Ge_3≡Ge• plus OH near the Ge(001) interface with Al2O3, depth 0.3 Å in the Ge, upper (001) face against Al2O3, interface 1; r2SCAN (remark: one site in one model; includes a wider rearrangement of the stack; the site was built around H, so may be tight; a lower structure may be missing; the passivant also bonds to other atoms; not checked against measurements); E_pass with O2 and H2 molecules, EF at midgap of Ge, negative means exothermic -2.49 eV; energy change on passivation by H2O, giving off 1/2 H2, with the Fermi level at the centre of the germanium band gap (negative if energy is released) -0.01 eV